Calculated properties

Calculations on the unimolecular decomposition of CrO2(OH)2(g) to CrO(OH)2(g) and O(g) with PBE0-D3(BJ)//ωB97X-D3(BJ) (remark: not checked against measurements; the double hybrid and the other functionals disagree) yield a dissociation energy at 0 K of 4.00 eV. With ωB97M-V//PBE0-D3(BJ), we obtain for the gas-phase reaction CdMe → Cd + Me a bond strength as the dissociation enthalpy at T = 298 K of 51.3 kJ/mol, a Gibbs free energy change of the reaction at 298 K and 1 bar of 22 kJ/mol, a Gibbs free energy change of the reaction at 500 K and 1 bar of 2 kJ/mol and a Gibbs free energy change of the reaction at 700 K and 1 bar of -19 kJ/mol. With PBEsol on rescaled r2SCAN geometries, we obtain for decohesion at a (10-10) layer of yttrium atoms substituting for aluminum in AlN (P63mc) (wurtzite, 1.62 Y atoms/nm² (1 per 4 primitive surface cells), charge-neutral supercell, cleaved across an interlayer spacing of 1.79 Å, both faces terminated by Al and N) (remark: not checked against measurements) a W_sep(with Y) − W_sep(pure) per Y atom for rigid cleavage of -1.21 eV, a σ_max of the rigid traction–separation curve (estimated at the r²SCAN peak position) of 39.5 GPa and a relative change in peak traction compared with the pure crystal, estimated at the r2SCAN peak opening of -6.1 %. Calculations on initially bare C-type (bixbyite) Y2O3(111) after 2-for-1 substitution of Cl for O at 0.5 O sites per square nanometer (in-plane supercell area: 1.94 nm2) with r2SCAN+rVV10 yield a N_broken (back bonds, per cell) of 0.0. With ωB97M-V//ωB97X-D3(BJ), we obtain for the gas-phase dissociation iPrNH2⁺ → NHiPr⁺ (rearranged) + H (parent molecule: isopropylamine) (remark: not checked against measurements) a ΔE_diss(0 K) of 0.38 eV. Calculations on (benzene)(1,3-cyclohexadiene)ruthenium adsorbed on TiN(111), with a full layer of O in the places of the next N, and H on one O in three (adsorbed without dissociation, 1.08/nm²) with r2SCAN+rVV10 (remark: an idealized termination) yield a Bader charge on the adsorbate (net, positive for electron loss) of 0.04 e and a ΔΦ_ads of 0.03 eV. With RPBE on rescaled r2SCAN geometries, we obtain for a freestanding (11-20) thin film (t = 1.76 nm) of Ru (P63/mmc) (13 monolayers) (remark: this method missed its lab check on elements' work functions) a workfunction ϕ of 4.22 eV. Calculations on an inhibitor layer of HCOOH (bound by HCOOH → CHO2* + ½ H2) on clean (110) surface of molybdenum (1.54 nm² periodic slab model) with optB88-vdW//r2SCAN+rVV10 (remark: r2SCAN+rVV10 missed its lab check on layers' densities and losses; its electronic state is in doubt; the full layer is bonded otherwise than a lone molecule) yield an incremental reaction energy per molecule from 7.2 to 7.8 molecules per nm² of 0.18 eV. Calculations on the reaction CH3C(CH2)CH3* → CH3C(CH2)CH2* + H* on Al-terminated RuAl(100) precovered with 1.9 tmm per nm² (1.07 nm² cell, tmm: trimethylenemethane) with harmonic transition-state theory on r2SCAN+rVV10//rev-vdW-DF2 (remark: the same calculation in rev-vdW-DF2 missed its lab check on clean surfaces' barriers; any barrier to entering the layer is left out) yield a base-10 logarithm of the reaction probability per incident gas molecule at 300 °C, if not blocked by the layer of -8.2. Calculations on interstitial H in amorphous Ga2O3 with HSE06 (relaxed in HSE06) (remark: a learned potential made the glass; the activation energy is too high, to judge by measurements) yield a sample-to-sample σ of the long-range Em referenced to the deepest site, q = +1 of 0.14 eV. Calculations on CaPd5 (P6/mmm) (geometry optimized at the r²SCAN level) with r2SCAN + Boltzmann transport with a constant relaxation time (remark: this method missed its lab check on Hall coefficients for a constant mean free path; the mean Hall coefficient's sign depends on the scattering that is assumed) yield a normal Hall coefficient at 295 K (low field along a, negative for n-type conduction) of -1.02 ×10⁻¹⁰ m³/C, a 295 K low-field ordinary Hall coefficient (B along c, electrons negative, holes positive) of 0.130 ×10⁻¹⁰ m³/C and a directionally averaged low-field Hall coefficient R0 at T = 295 K of -0.636 ×10⁻¹⁰ m³/C. With r²SCAN, we obtain for boron at the gallium position (B_Ga) in wurtzite GaN (P63mc) (charge 0, C3v symmetry, local vibrational mode: the 2nd highest of 4, degenerate) (remark: may lie within the host's longitudinal optical band) an isotopic shift Δν in the harmonic approximation (¹⁰B relative to ¹¹B at the B atom of the defect) of 13.6 cm⁻¹. With ωB97M-V//ωB97X-D3(BJ), we obtain for Cl⁺ fragment ion production via e⁻ + Al(SiCl3)Cl2 → Al(SiCl3)Cl + Cl⁺ + 2e⁻ in the gas phase (remark: not checked against measurements) an Eth (thermochemical, 0 K) of 17.95 eV. Calculations on a tungsten interstitial defect (W_i) in monoclinic HfO2 (P21/c) (in the q = +2 charge state) with r²SCAN yield a Bader charge on a single Hf atom at 2.8 Å from the defect centre, the higher of 2 distinct values there of 2.59 e, a mean Bader charge on 2 Hf atoms at 2.9 Å from the defect centre of 2.58 e, a net Bader charge of one oxygen atom located 3.2 Å from the centre of the defect of -1.36 e, a net Bader charge of one hafnium atom located 3.3 Å from the centre of the defect of 2.65 e, a net Bader charge of one hafnium atom located 3.4 Å from the centre of the defect of 2.66 e and a net Bader charge of one oxygen atom located 4.1 Å from the centre of the defect of -1.29 e. With ωB97M-V//r2SCAN+rVV10, we obtain for the reaction Ga* + 3 F* + 3 SiI4(g) → Ga vacancy + GaI3(g) + 3 SiFI3(g) at a top Ga atom (originally bonded to 5 F) on GaF3(01-12) surface at its five-coordinated site (in-plane supercell area: 2.01 nm2) (remark: r2SCAN+rVV10 missed its lab check on which materials etch) an overall reaction energy per atom removed of 1.10 eV. With r²SCAN, we obtain for an In atom (bonded to 5 O; 3.75 Å from the defect) at interstitial H (charge -1; as H on metal; nearest metals In at 1.9 Å, In at 2.1 Å, In at 3.6 Å, In at 3.7 Å and In at 3.8 Å) in amorphous In-Zn oxide (In:Zn = 2:1) (remark: not checked against measurements; a learned potential made the glass; usually not the lowest form at this charge; without the cell's charged background, about 0.2 eV higher per unit of positive charge; with the core hole its sign may differ) a ΔEB(In 1s, initial state) with respect to the pristine-film In average of -0.31 eV and an In 1s binding energy shift in the initial-state approximation, relative to the same atom without the defect of 0.06 eV. With B2GP-PLYP-D3(BJ)//ωB97X-D3(BJ), we obtain for the gas-phase dissociative electron attachment e⁻ + SiMe3(SH) → SiMe3⁻ + SH (remark: not checked against measurements) an Eth (thermochemical, 0 K) of 3.21 eV. Calculations on the vacancy-nitrogen pair (V_As–N_As) in zinc-blende GaAs (ground-state structure at each charge state q) with DD-r2SCAN yield a trap level Et − Ev (−/+) of 0.73 eV, a shift per unit pressure of the (+1/-1) defect level measured from the valence band edge, ET − EV of -52 meV/GPa and a pressure coefficient of the (+1/-1) transition level relative to the conduction band, as depth below the CBM of 165 meV/GPa. Calculations on an In atom (with a share of the trapped electrons; neighbours O at 2.19, 2.25 and 2.28 Å; nearest metal In at 2.80 Å; 1.86 Å from the defect) at an O vacancy (charge 0; the missing O was bonded to 2 In and 1 Ga; nearest metals In at 1.9 Å, In at 1.9 Å, Ga at 3.0 Å, In at 3.1 Å and Ga at 3.5 Å) in amorphous InGaZnO4 with r²SCAN (remark: a learned potential made the glass) yield an increase in s-electron count within the atomic sphere relative to the same atom without the defect of 0.22. With rev-vdW-DF2, we obtain for Rh on Pt's site in free-standing monolayer 1T-PtS2 a charge state with the lowest formation energy at midgap EF of -1 e. Calculations on an isolated pair of neutral K and Fe atoms (lowest electronic state found, head-on collision, by centre-of-mass energy) with scalar-relativistic ωB97M-V (remark: not checked against measurements) yield a minimum approach distance at an energy of 1000 eV of 0.4917 angstrom and a minimum approach distance at an energy of 3000 eV of 0.3289 angstrom. Calculations on regular Hf-O bond near the a-HfO2/a-SiO2 interface (2.1 Å into the amorphous HfO2 from interface 1, total charge 0, reaction: among the atoms of Hf-O + NH3, a step that breaks Hf-O, Hf-O, Hf-O, Hf-O, Hf-O, Hf-O, Hf-O and N-H and forms Hf-O, Hf-N, Hf-O and O-H) with HSE06 (remark: one path at one site in one model; a more direct path may be much lower; an end point may not be fully relaxed; more than one step, with one saddle converged; not checked against measurements) yield an energy of the transition state with respect to the neutral site plus free NH3 of 2.46 eV. With rev-vdW-DF2 on r2SCAN+rVV10 geometries, we obtain for the reaction Si-C + HF → Si-F + H-C of one molecule with one Si-C bond in Si42C10O64 model of amorphous silicon oxycarbide containing 9 at.% carbon and no hydrogen (scission of one typical 1.89 Å bond, first shell of attacked Si: 2 O + 2 C, of departing C: 4 Si, Si–C–Si angles involving this bond 84°, 103° and 112°) (remark: barely checked against measurements; the glass is a bond-switching model; probably about 0.2 eV too low, to judge by coupled cluster on molecules) a reaction barrier measured from the free molecule and the empty glass of 2.26 eV and an ETS − E(lowest state of the molecule beside the bond) of 2.02 eV. Calculations on sulfur diffusing interstitially in Al3Sc (Pm-3m) (at the highest-energy saddle point for 3D diffusion, S coordinated by 3 Al and 2 Sc) with r²SCAN (remark: rough, from a coarse k-mesh) yield an Ω_rel of 30.8 Å^3. With PBE0-D3(BJ)//ωB97X-D3(BJ), we obtain for the MnF2⁻ + O dissociation channel of electron attachment to an isolated MnOF2 molecule (remark: not checked against measurements) an Eth (thermochemical, 0 K) of 1.56 eV. Calculations on the surface reaction MoO2(NH3)(ads) → MoO(NH3)(ads) + O(ads) on the Mo/N-terminated (001) plane of β-Mo2N with RPBE//rev-vdW-DF2 yield a barrier height from the adsorbed reactant to the transition state of 1.45 eV. With BEEF-vdW on rev-vdW-DF2 geometries, we obtain for an ordered monolayer of the thiol C2H6S (R-SH → RS* + ½ H2, R = ethyl) on bare Ni(111) (remark: this kind of calculation missed its lab check) a surface coverage that minimizes the energy per molecule (out of 3.85, 4.81 and 5.5) of 5.50 molecules/nm². Calculations on gaseous SnH2 (name: tin dihydride) with ωB97M-V//ωB97X-D3(BJ) yield a cation relaxation energy, E(relaxed) − E(at neutral geometry), for a cation in loosely bound fragments of -1.09 eV and an E(anion//anion) − E(anion//neutral) of -0.01 eV. Calculations on gaseous SiF(NH3) (name: amminefluorosilicon) with ωB97M-V without VV10//ωB97X-D3(BJ) (remark: not checked against measurements) yield an isotropic static electronic polarizability of 8.59 Å^3. With PBEsol (partly with r2SCAN force constants) + T-matrix and Boltzmann transport, we obtain for magnesium at the aluminum position (Mg_Al) in α-Al2O3 (R-3c) (charge -1, defect conc. 1E20 cm-3, w/o free-carrier scattering) (remark: the same calculation in r2SCAN missed its lab check on dopants that give free carriers; the defect's scattering is probably a little low) a lattice thermal conductivity perpendicular to the c axis at 300 K of 34.9 W/m-K and a lattice thermal conductivity along the c axis at 300 K of 35.6 W/m-K. With r²SCAN, we obtain for Cl on O's site in amorphous In-Ga-Zn oxide (In:Ga:Zn = 3:2:1) (at an O site originally bonded to Ga at 1.89 Å, Zn at 1.94 Å, In at 2.18 Å, In at 2.49 Å) (remark: a learned potential made the glass; not checked against measurements; one site in one model) an energy change on filling the oxygen vacancy from ½Cl2 (charge 0 before and +1 after, Fermi level at the conduction band edge, negative if favourable) of -2.32 eV and an energy change on filling the oxygen vacancy from ½Cl2 (charge +2 before and +1 after, Fermi level at the conduction band edge, negative if favourable) of -1.99 eV. With rev-vdW-DF2, we obtain for B adatom layer on the (211) face of iridium (periodic surface cell of 1.09 square nanometres) (remark: the surface itself rearranges) a ΔEf per adsorbate at 11.0 nm^-2 vs. BH3(g) and H2(g), mean of -1.51 eV and a ΔEf per adsorbate at 20.1 nm^-2 vs. BH3(g) and H2(g), mean of -1.34 eV.